DFT results

When the band of the rock of CH3 bonded to C (mixed with the C-C stretch of CH3 bonded to C; the highest in wavenumber of 8 such; 2 modes per cell) at the reacting site after the step SiH3(NiPr2) → SiH3* + NiPr2* on bare Mo(110) (1.1 nm² cell) is calculated with rev-vdW-DF2 (remark: such values missed their lab check in r2SCAN+rVV10; the product may have lower forms), the intensity-weighted centroid of the harmonic frequencies is 1146 cm^-1.
We ran r2SCAN+rVV10 on one adsorbed Sb atom on an Ta(110) substrate and found that its adatom–Ta bond length (shortest) at the most stable site is 2.76 angstrom, its height above the topmost atom of the clean surface at the most stable adsorption site is 2.13 angstrom, its net Bader charge at the lowest-energy adsorption site is -0.71 e and its Hirshfeld spin moment (absolute value) of the adsorbed atom at its global-minimum adsorption site is 0.00 μ_B.
We ran PBEsol ΔSCF on r2SCAN+rVV10 geometries on a C atom (bonded to 2 H, C and Ru) of intact adsorbed RuCpEt(CO)2 on hydroxylated monoclinic ZrO2(-111) surface (4.5 bridging OH/nm²) (coverage 0.75 per nm²) (remark: its lab check passed, but had no case like this) and found that its C 1s BE (vs. E_vac of the adsorbate-free surface, one-point calibration to experiment) is 289.41 eV.
We ran rev-vdW-DF2 on Al(iPr-amd)(CH3)2* → Al(CH3)2* + iPr-amd* on the Al-terminated NiAl(100) surface (iPr-amd: N,N'-diisopropylacetamidinate) (remark: this method puts whole depositions too far uphill) and found that its reaction energy at infinite separation of the adsorbed species is -0.44 eV.
We ran r2SCAN meta-GGA on an O atom (bonded to 1 In and 2 Ga at 1.85 to 2.11 Å) in amorphous In-Ga oxide (In:Ga = 1:2) (defect-free, quenched sample 4) (remark: such values missed their lab check; a learned potential made the glass) and found that its C_Q(¹⁷O) is 5.38 MHz and its η (EFG) is 0.16.
When a Zn atom (bonded to 4 O; 2.52 Å from the defect) at interstitial H (charge -1; as a hydroxyl; nearest metals Ga at 2.4 Å, Zn at 2.5 Å, Zn at 2.5 Å, Zn at 2.7 Å and Zn at 2.7 Å) in amorphous Ga-Zn oxide (Ga:Zn = 1:2) is calculated with r2SCAN meta-GGA (remark: such values missed their lab check; a learned potential made the glass; metals trap two of the electrons, and in HSE06 such forms are almost never as stable as charge +1; includes a lasting rearrangement of the glass; the sign means little, as η is near 1), the zinc-67 quadrupolar coupling C_Q is -23.7 MHz and the η (EFG) is 0.97.
When one adsorbed Au atom on an Mg(0001) substrate is calculated with transition-state theory on PBEsol with r2SCAN+rVV10's prefactor (remark: the same calculation in r2SCAN+rVV10 missed its lab check on barriers; only a scale, as the barrier is under 3 kT), the hopping rate per path in the easiest direction at 25 °C is 6.5e+11 s⁻¹, the hopping rate per path in the easiest direction at 100 °C is 7.6e+11 s⁻¹, the hopping rate per path in the easiest direction at 250 °C is 9.2e+11 s⁻¹ and the hopping rate per path in the easiest direction at 400 °C is 1e+12 s⁻¹.
When interstitial H near the interface of ZrO2/SiO2 on Si(001) (2.7 Å into the amorphous SiO2 from interface 3, the second interface of SiO2 with ZrO2, bonded to 1 O at charge +1, bonded to 1 Si at charge -1) is calculated with TASK (remark: one site in one model; not converged with the cell's size; the same calculation in HSE06 missed its lab check), the (+1/-1) charge transition level above the Si VBM is 0.08 eV.
We ran rev-vdW-DF2 on the reaction AlH3(N(CH3)3)* → AlH3* + N(CH3)3* on Rh(111) precovered with 1.3 hfac per nm² (1.57 nm² cell, hfac: hexafluoroacetylacetonate) (remark: this method missed its lab check on clean surfaces' barriers; the clean surface was searched harder than the layer; only an estimate, as no saddle converged; the clean surface's value is doubtful; the clean surface's cell may differ in width) and found that its transition-state destabilization relative to the clean surface, both energies referenced to the gas (positive = less stable) is 0.60 eV.
We ran DD-RSH-CAM on a K interstitial defect in cristobalite-like GeSe2 (I-42d) (remark: this charge state isn't settled) and found that its shortest K–Se separation, defect charge -1 is 2.89 angstrom and its shortest K–Se separation, defect charge -3 is 2.96 angstrom.
We ran LAK ΔSCF on r2SCAN geometries on an O atom (neighbours Zn at 2.09 Å (which has 4 O), In at 2.13 Å (6 O), In at 2.15 Å (5 O), In at 2.23 Å (6 O); 3.03 Å from the defect) at interstitial H (charge -1; as H on metal; nearest metals Zn at 1.7 Å, In at 2.0 Å, Ga at 3.0 Å, In at 3.3 Å and Zn at 3.4 Å) in non-crystalline In–Ga–Zn oxide with [In]:[Ga]:[Zn] = 3:2:1 (remark: not checked against measurements; a learned potential made the glass; usually not the lowest form at this charge; includes a lasting rearrangement of the glass; without the cell's charged background, about 0.2 eV higher per unit of positive charge) and found that its O 1s binding energy relative to the average for oxygen in the defect-free film is -0.73 eV.
When the Ag_2 cluster on α-cristobalite SiO2(101) (2.4 OSiMe3/nm², 2.4 OH/nm²) (lowest form found, unreacted with the surface) is calculated with r2SCAN+rVV10 (remark: this method missed its lab check; an atom lies within the surface; may include a change of the surface itself; the flat form isn't level), the −E_form per atom of the adsorbed cluster, relative to isolated adatoms (positive = stable) is 0.97 eV and the detachment energy of one atom to an isolated adatom is 1.94 eV.
When O_i point defect near the interface of a-HfO2 on a-InGaZnO4 (1.1 Å into the amorphous InGaZnO4 from interface 1, bonded to 1 Hf + 1 O + 1 Zn at charge +2, bonded to 2 In + 1 Zn at charge -2, Fermi level at the VBM of amorphous InGaZnO4, against O2 molecules) is calculated with HSE06 hybrid DFT (remark: one site in one model; includes a wider rearrangement of the stack; the defect moves or rebonds away from this site; not converged with the cell's size; not checked against measurements), the formation energy (q = +2) is -1.75 eV, the formation energy (q = -1) is 1.98 eV and the formation energy (q = -2) is 3.75 eV.
We ran r2SCAN+rVV10 on Al substituted for Si at the coincidence interface of bilayer graphene on Pnma NiSi(010) (one solute atom per 1.13 nm², matched at 4:21 surface cells, rotated by 12.6°, graphene strained by 2.4% and 1%) (remark: not checked against measurements; an idealized interface, with no sites tried inside the graphene) and found that its energy to move a solute from a substitutional site in bulk NiSi to the NiSi fracture surface (negative if bound) is -0.39 eV.
When the gas-phase dissociation La(NH2)(NEtMe)2⁺ → La(NH2)(NEtMe) + NEtMe⁺ (rearranged) is calculated with ωB97M-V//ωB97X-D3(BJ) (remark: not checked against measurements), the ΔE of dissociation at 0 K is 2.21 eV.
We ran RPBE//r2SCAN+rVV10 on the reaction N-H* + HfCl4 → N-HfCl3* + HCl (first ligand exchange) on NH2/H-terminated Si(100)-(2×1), one of each per dimer, with all NH2 groups on the same side of the dimer row (1.18 nm² cell) (remark: r2SCAN+rVV10 missed its lab check on barriers; a higher saddle may lie on the way; the path ends above the lowest product, and the step's own rise may be far lower) and found that its max(Ej − Ei) over all states i and later states j of the reaction path, including the desorbed state is 1.26 eV.
We ran DD-RSH-CAM on Nb replacing Al in GaAl7N8 (Cm) (an ordered alloy, on the 4b site with 4 N neighbours at a mean 1.89 Å) and found that its emission FWHM at 300 K for hole capture in charge state +1 is 0.66 eV.
We ran rev-vdW-DF2 on the reaction TiCpCl3* → TiCpCl2* + Cl* on Al-terminated γ-TiAl(110) precovered with 7.3 CH3 per nm² (1.37 nm² cell) (remark: the surface itself rearranges; counts from the reactant's rearranged layer) and found that its stretched Ti-Cl bond length in the TS geometry (bond breaking) is 2.88 angstrom, its transition-state imaginary-mode wavenumber with immobile slab atoms, sign dropped is 89 cm^-1, its q_Bader(ads) at the TS is -1.26 e and its zero-point vibrational energy correction to the forward reaction barrier is -0.01 eV.
When a surface Ru atom (bonded to 9 Ru, and to F of the adsorbate; level with the adsorbate-free surface's top heavy atom; one of 3 alike) beside intact adsorbed TiF4 on bare Ru(0001) surface (coverage 0.99 per nm²) is calculated with r2SCAN ΔSCF on r2SCAN+rVV10 geometries (remark: its lab check passed, but had no case like this), the BE(Ru 3d5/2) relative to the Fermi edge with single-line experimental calibration is 279.84 eV, the Ru 3d5/2 binding energy shift relative to the substrate peak is -0.16 eV, the initial-state contribution to the substrate-referenced ruthenium 3d5/2 binding-energy shift is -0.08 eV and the final-state relaxation term in BE(Ru 3d5/2) − BE(substrate Ru 3d5/2) is -0.08 eV.
When a Zn atom (neighbours O at 1.91, 1.91, 2.09 and 2.21 Å; nearest metal Ga at 3.12 Å; 2.15 Å from the defect) at an O vacancy (charge +2; the missing O was bonded to 2 In and 1 Zn; nearest metals Zn at 2.2 Å, In at 2.3 Å, In at 2.4 Å, Zn at 2.7 Å and In at 3.0 Å) in non-crystalline In–Ga–Zn oxide with [In]:[Ga]:[Zn] = 3:1:2 is calculated with r2SCAN ΔSCF (remark: not checked against measurements; a learned potential made the glass; includes a lasting rearrangement of the glass; without the cell's charged background, about 0.2 eV higher per unit of positive charge), the Zn 2p binding energy relative to the average for zinc in the defect-free film is 0.16 eV.
When a single P adatom on unpassivated Ti-terminated TiN(111) is calculated with transition-state theory on rev-vdW-DF2 (remark: the same calculation in r2SCAN+rVV10 missed its lab check on barriers; the search for paths was incomplete; the program warned about an electronic state), the hopping rate per path in the easiest direction at 25 °C is 1.1e+09 s⁻¹, the hopping rate per path in the easiest direction at 100 °C is 6.3e+09 s⁻¹, the hopping rate per path in the easiest direction at 250 °C is 4.7e+10 s⁻¹ and the hopping rate per path in the easiest direction at 400 °C is 1.5e+11 s⁻¹.
We ran LAK on r2SCAN geometries on an O atom (bonded to 2 Ga and 1 Zn; 2.91 Å from the defect) at an O vacancy (charge +2; the missing O was bonded to 2 Ga and 1 Zn; nearest metals Zn at 2.2 Å, Ga at 2.4 Å, Ga at 2.9 Å, Zn at 3.3 Å and Ga at 3.3 Å) in amorphous Ga-Zn oxide (Ga:Zn = 5:1) (remark: such values missed their lab check; a learned potential made the glass; includes a lasting rearrangement of the glass) and found that its C_Q(¹⁷O) is 5.19 MHz.
When migration of the O interstitial in V2N (P-31m) (in the fastest direction, within the (001) plane, under 1 bar each of H2O and H2, as if the solution stayed dilute and no compound formed) is calculated with RPBE + harmonic transition-state theory on rescaled r2SCAN geometries and vibrations (remark: not checked against measurements; one saddle of the network is mostly a move of host atoms, with an assumed prefactor), the base-10 logarithm of the permeability in atoms per meter per second at 100 °C is -7.4, the base-10 logarithm of the permeability in atoms per meter per second at 400 °C is 4.7 and the base-10 logarithm of the permeability in atoms per meter per second at 800 °C is 10.5.
We ran r2SCAN with HSE06 band edges on Ta replacing Zn in ordered inverse spinel Zn2SnO4 (P4_122) (on the 4a site with 6 O neighbours at a mean 2.13 Å) (remark: a lower state may be missing; a further charge may be stable) and found that its highest stable defect charge state is 3 e and its minimum stable charge state is 1 e.